First-principles data

| Compound | Space group | Case | Method | Remark | Surface energy per unit area [J/m²] |
|---|---|---|---|---|---|
| Ta3Mo2Rh | P4/mmm | (101) surface, 9.1 Å film | GGA-PBEsol | - | 3.15 |
| CrPd2Au6 | C2/m | (100) surface, 11.5 Å film | HSE | not the ground state; doubtful: it includes the strain energy of another functional's geometry | 1.02 |
| Ti3MoC4(100) surface | I4/mmm | slab thickness = 6.4 Å | PET-OMat-S (machine-learned potential) | - | 1.43 |
| LaVN2(10-10) surface | P3_121 | slab thickness = 16.0 Å | HSE | doubtful: it includes the strain energy of another functional's geometry | 0.90 |